DFT results

| compound | symmetry | theory | isotropic Eliashberg Tc (r2SCAN) [K] |
|---|---|---|---|
| tetragonal SrAg2Si2 | I4/mmm | isotropic Eliashberg theory in r²SCAN | 0.0 |
| orthorhombic Hf3MoTc2Ge3 | Amm2 | isotropic Eliashberg theory in r²SCAN | 0.5 |